We ran rev-vdW-DF2 on r2SCAN+rVV10 geometries on one HCl molecule in compacted SiO2 glass (lowest-energy site in one cell, centered 2.73 Å from the nearest atom of the pristine glass, shortest contact H–O 1.70 Å) (remark: not checked against measurements; the glass is a bond-switching model; for the intact gas, which may also react with the glass) and found that its E(host + dissolved gas) − E(host) − E(free gas) is 0.08 eV.
When an extra Cu atom in amorphous CaMgSi2O6 (charge +1, Fermi level at mid-gap, mean over cells' lowest sites) is calculated with HSE06 on r2SCAN geometries (remark: not checked against measurements; a learned potential made the glass), the solution energy relative to an isolated Cu atom is -2.47 eV.
We ran RPBE on r2SCAN geometries on an excess Au atom in non-crystalline WN (largest interstitial voids as initial sites, relaxed, arithmetic mean over sites) (remark: not checked against measurements; a learned potential made the glass; the glass settled further at some sites) and found that its insertion energy relative to bulk Au is 1.33 eV.
We ran PBE0-D3(BJ) on r2SCAN+rVV10 geometries on one HF molecule in P-doped amorphous SiO2 (PSG) with eight Si atoms for every P atom (simulation cell Si32P4O74) (lowest-energy site in one cell, centered 2.35 Å from the nearest atom of the pristine glass, shortest contact H–O 1.47 Å) (remark: not checked against measurements; the glass is a bond-switching model) and found that its E(host + dissolved gas) − E(host) − E(free gas) is -0.68 eV.
When one NH3 molecule in hydrogenated amorphous silicon carbonitride (SiCN:H) with 39% H (modelled as Si36N22C28H54) (at one cell's lowest site, centred 2 Å from the nearest atom of the undisturbed glass, closest contact N to H 1.90 Å) is calculated with rev-vdW-DF2 on r2SCAN+rVV10 geometries (remark: not checked against measurements; the glass is a bond-switching model), the E(host + dissolved gas) − E(host) − E(free gas) is -0.55 eV.
We ran PBEsol on r2SCAN geometries on an excess Ru atom in non-crystalline AlN (charge state -1, E_F at midgap, averaged over the lowest-energy site of each cell) (remark: not checked against measurements; a learned potential made the glass) and found that its insertion energy relative to bulk Ru is 3.35 eV and its solution energy relative to an isolated Ru atom is -4.42 eV.
When an O interstitial in Ti2N (titanium nitride) (P42/mnm, tetragonal) (most stable position, O coordination: 6 Ti + 2 N, O source: O2(g)) is calculated with PBEsol on rescaled r2SCAN geometries (remark: not checked against measurements), the E_sol (no ZPE) is -4.24 eV and the heat of solution with the ZPE correction calculated in r2SCAN is -4.21 eV.
When an extra Cu atom in borophosphosilicate glass with three B and two P to 14 Si (charge -1, Fermi level at mid-gap, mean over cells' lowest sites) is calculated with HSE06 on r2SCAN geometries (remark: not checked against measurements; the glass is a bond-switching model), the solution energy relative to an isolated Cu atom is 0.09 eV.
We ran DFT (r2SCAN) on an interstitial Ir atom in amorphous hydrogenated silicon carbonitride, a-SiCN:H, containing 39 at.% H (charge state -1, E_F at midgap, averaged over the lowest-energy site of each cell) (remark: not checked against measurements; the glass is a bond-switching model) and found that its insertion energy relative to bulk Ir is 1.84 eV and its solution energy relative to an isolated Ir atom is -5.27 eV.
We ran PBE0-D3(BJ) on r2SCAN+rVV10 geometries on one NO molecule in amorphous Si42C10O64 cell representing H-free SiOC with 9 at.% C (lowest-energy site in one cell, centered 3.09 Å from the nearest atom of the pristine glass, shortest contact N–O 2.87 Å) (remark: not checked against measurements; the glass is a bond-switching model; the search can miss sites where the gas takes an electron or reacts) and found that its E(host + dissolved gas) − E(host) − E(free gas) is -0.30 eV.
We ran DFT (r2SCAN) on Co on Si's site in TiSi2 (Fddd) (remark: not checked against measurements) and found that its dissolution energy of Co with elemental bulk Co and Si as reference states is 1.44 eV.
When a Br interstitial in CuAl2 intermetallic (I4/mcm, tetragonal) (bromine in its most stable position, adjacent to 4 Al and 4 Cu, off-site displacement of host Al, uptake from HBr with H2 evolution) is calculated with PBEsol on rescaled r2SCAN geometries (remark: not checked against measurements; the small cell strains the interstitial, raising its energy), the E_sol (no ZPE) is 2.85 eV and the heat of solution with the ZPE correction calculated in r2SCAN is 2.85 eV.
We ran PBEsol on r2SCAN geometries on an extra Pd atom in amorphous Ti42C17N41 (relaxed from the largest voids, mean over sites) (remark: not checked against measurements; a learned potential made the glass; the glass settled further at some sites) and found that its insertion energy relative to bulk Pd is 0.14 eV.
When an excess Cu atom in non-crystalline SiO2 (q = 0, ensemble mean over amorphous models, lowest-energy site in each) is calculated with r2SCAN+rVV10 on r2SCAN geometries (remark: not checked against measurements; a learned potential made the glass), the insertion energy relative to bulk Cu is 3.43 eV and the solution energy relative to an isolated Cu atom is -0.70 eV.
We ran RPBE on r2SCAN geometries on a Li substitutional on Si in WSi2 (tungsten silicide) (I4/mmm, tetragonal) (remark: not checked against measurements; may not be converged with the cell's size) and found that its dissolution energy of Li with elemental bulk Li and Si as reference states is 0.63 eV.
We ran RPBE on r2SCAN geometries on an Al substitutional on Si in Ti5Si3 (titanium silicide) (P63/mcm, hexagonal) (remark: not checked against measurements) and found that its dissolution energy of Al with elemental bulk Al and Si as reference states is 1.29 eV.